Simulation summary

Compound; Space group; System; Theory; Remark; Adsorption energy per F atom (against ½ F2, negative if bound, without zero-point energy) [eV]
hexagonal molybdenum phosphide (MoP); P-6m2; freestanding (0001) thin film (t = 1.75 nm), 11 atomic planes, Mo termination on each side, ordered F adsorption on the top surface at 5.5 atoms nm⁻²; r2SCAN meta-GGA; not checked against measurements; -4.24
cubic cobalt monosilicide (CoSi); P213; freestanding (100) thin film (t = 1.1 nm), 20-atomic-layer slab, both surfaces Co/Si-terminated and cut 0.87 Å above the next Co/Si layer, ordered F adlayer on the top surface at 5.2 atoms/nm²; RPBE on rescaled r2SCAN geometries; not checked against measurements; -3.58
cubic cobalt disilicide (CoSi2); Fm-3m; freestanding (100) thin film (t = 1.24 nm), 9 atomic planes, Si termination on each side, ordered F adsorption on the top surface at 7.1 atoms nm⁻²; r2SCAN meta-GGA; not checked against measurements; -4.42
tetragonal niobium arsenide (NbAs); I41md; freestanding (001) thin film (t = 1.18 nm), 8 atomic planes, different top and bottom terminations (top: Nb), ordered array of 8.3 F adatoms per nm² on the upper surface; r2SCAN meta-GGA; "not checked against measurements; for the clean film: magnetic here, unlike the bulk, perhaps spuriously"; -4.64
cubic molybdenum (Mo); Im-3m; freestanding (110) thin film (t = 1.12 nm), 5 atomic planes, ordered array of 7.1 F adatoms per nm² on the upper surface; RPBE on rescaled r2SCAN geometries; not checked against measurements; -3.80
cubic nickel monoaluminide (NiAl); Pm-3m; freestanding (110) thin film (t = 0.61 nm), 3 atomic planes, ordered array of 8.6 F adatoms per nm² on the upper surface; RPBE on rescaled r2SCAN geometries; not checked against measurements; -3.53
RuAl; Pm-3m; free-standing 2.95 nm thick (110) film, 14 atomic layers, with 7.9 F atoms/nm² adsorbed in an ordered layer on the top face; r2SCAN meta-GGA; "not checked against measurements; magnetic here, unlike the bulk, perhaps spuriously"; -3.74
cubic copper (Cu); Fm-3m; freestanding (111) thin film (t = 0.62 nm), 3 atomic planes, ordered array of 9 F adatoms per nm² on the upper surface; PBEsol on rescaled r2SCAN geometries; not checked against measurements; -2.68
TiN; Fm-3m; free-standing 0.64 nm thick (100) film, 3 atomic layers, with 5.6 F atoms/nm² adsorbed in an ordered layer on the top face; PBEsol on rescaled r2SCAN geometries; not checked against measurements; -4.00
cubic cobalt aluminide (CoAl); Pm-3m; freestanding (110) thin film (t = 0.8 nm), 4 atomic planes, ordered array of 8.9 F adatoms per nm² on the upper surface; DFT (PBEsol); not checked against measurements; -3.72
tetragonal molybdenum disilicide (MoSi2); I4/mmm; freestanding (110) thin film (t = 0.68 nm), 3 atomic planes, ordered array of 5.6 F adatoms per nm² on the upper surface; RPBE on rescaled r2SCAN geometries; not checked against measurements; -3.39
W; Im-3m; free-standing 0.67 nm thick (110) film, 3 atomic layers, with 7 F atoms/nm² adsorbed in an ordered layer on the top face; RPBE on rescaled r2SCAN geometries; not checked against measurements; -3.61
Ru; P63/mmc; free-standing 1.07 nm thick (0001) film, 5 atomic layers, with 7.9 F atoms/nm² adsorbed in an ordered layer on the top face; RPBE on rescaled r2SCAN geometries; not checked against measurements; -2.70